{"compound": "amorphous Ga-Zn oxide (Ga:Zn = 1:1)", "system": "O atom (of those within 4 Å) whose 1s level changes most at an O vacancy (charge 0)", "method": "r2SCAN ΔSCF", "remark": "not checked against measurements; a learned potential made the glass", "O 1s XPS binding-energy shift from the element's mean in the defect-free film (8-site average) [eV]": -0.12, "O 1s core-level shift (CLS) from the mean O 1s BE of the defect-free film, minimum across 8 sites [eV]": -1.11, "O 1s core-level shift (CLS) from the mean O 1s BE of the defect-free film, maximum across 8 sites [eV]": 0.71, "1-standard-deviation spread of the O 1s XPS chemical shift over 8 sites [eV]": 0.62}
{"compound": "Ru solute at the Σ5(310)[001] STGB in fcc Rh", "system": "solute at its minimum-energy site, area per solute 0.91 nm²", "method": "r2SCAN", "shortest Ru-Rh distance from the solute [angstrom]": 2.61, "Bader charge on the Ru solute atom [e]": 0.27, "Voronoi volume of the Ru solute [Å^3]": 13.5}
{"compound": "bare TiSi2(001) in the C54 phase", "system": "butanal adsorbed, 1.57 nm² supercell", "method": "r2SCAN+rVV10", "remark": "the adsorbed molecule has a nearly broken bond; the slab has a lower form", "adsorption-induced change in cell dipole moment, positive with the positive end outward [e Å]": 0.16, "change in work function upon adsorption [eV]": -0.20, "ZPE correction to the adsorption energy [eV]": 0.05, "entropy change upon adsorption within the harmonic approximation, T = 250 °C, p = 1 bar [J/(mol K)]": -203}
{"compound": "rhombohedral aluminum fluoride", "system": "Fe_Al", "method": "DD-RSH-CAM", "d_min(Fe–F), q = +3 [angstrom]": 1.71, "distance of the Fe atom from the lattice site, charge +3 [angstrom]": 0.00, "d_min(Fe–F), q = 0 [angstrom]": 1.89, "distance of the Fe atom from the lattice site, charge 0 [angstrom]": 0.00, "d_min(Fe–F), q = -1 [angstrom]": 1.97, "distance of the Fe atom from the lattice site, charge -1 [angstrom]": 0.00}
{"compound": "PdBi", "space_group": "Cmc21, no. 36", "system": "structure optimized with r2SCAN, axes chosen so that c > a > b", "method": "HSE06 + Boltzmann transport with a constant mean free path", "remark": "the same calculation in r2SCAN missed its lab check", "apparent Hall density at T = 295 K based on the magnitude of the average R_H [×10²² cm⁻³]": 5.47, "carrier Hall mobility normalised to a mean free path of 1 nm at 295 K [cm2/V·s]": 0.767}
{"compound": "gaseous NiF3", "system": "name: nickel trifluoride", "method": "ωB97M-V//ωB97X-D3(BJ)", "energy change of the anion on relaxation from the neutral geometry [eV]": -0.47}
{"compound": "tetragonal (P42/nmc) HfO2 with Mg on 3.12% of the cation sites and compensating vacancies on 1.56% of the O sites", "system": "clamped to the polar phase's (111) plane at -2% biaxial strain, in its own lowest orientation, one quasi-random Hf31MgO63 cell", "method": "r2SCAN+rVV10", "remark": "the tetragonal cell is distorted, and is tetragonal only on average", "cell volume normalised by the number of cation sites [Å^3]": 32.80, "average in-plane normal stress, (σ_1 + σ_2)/2, tension positive [GPa]": -2.7}
{"compound": "Si0.5Ge0.5(100)-(2×1), with one H on each dimer atom", "system": "etch step (*Si)2(*SiH)GeH + H2O(g) → (*Si)2GeH(OH) + *SiH2 (H2O breaking the Ge-Si dimer bond), reactant-state bonds at one Ge centre: r(Ge–H) = 1.54 Å, r(Ge–Si) = 2.40/2.41/2.44 Å, cell area = 1.22 nm²", "method": "HSE06-D3(BJ)//r2SCAN+rVV10", "remark": "not checked against measurements; one random arrangement of the alloy", "adsorption energy before reaction (negative if bound) [eV]": -0.24, "E(product) − E(separated reactants) [eV]": 0.08}